When a Pca2_1 Hf0.5Zr0.5O2 (011) slab in vacuum (8 cation layers) (polar axis along c, alternating Hf and Zr planes, 4 H2O adsorbed per 37 Å² surface cell on each side) is calculated with LDA on r2SCAN+rVV10 geometries (remark: the same calculation in r2SCAN+rVV10 missed its lab check; includes the effect of the field from its faces' net charge; the bare film is only metastable), the total-energy change on adsorption per H2O added to the pristine slab (negative if stabilizing) is -1.590 eV.